Calculated properties

Within r2SCAN+SOC, a Be substitutional on Ge in Hf$_2$Ge [#140] (substitution level 1/8) is found to have a density of states within about 0.4 eV of the Fermi level of 0.549 states/eV per atom.